amorphous InGaZnO₄ with a low mass density of 5.53 g cm⁻³, In atom (neighbours O at 2.05, 2.09, 2.10, 2.20 and 2.23 Å; nearest metal Ga at 3.07 Å; 3.52 Å from the defect) at interstitial H (charge 0; as H on metal; nearest metals Zn at 1.7 Å, Zn at 1.7 Å, Ga at 3.0 Å, Zn at 3.3 Å and In at 3.4 Å)
functional: LAK on r2SCAN geometries
remark: a learned potential made the glass; the structure isn't a minimum in HSE06; this form is never the stable one in HSE06
net s spin on the atom (in its PAW sphere): -0.001 electrons
net p spin on the atom (in its PAW sphere): -0.001 electrons
net d spin on the atom (in its PAW sphere): 0.000 electrons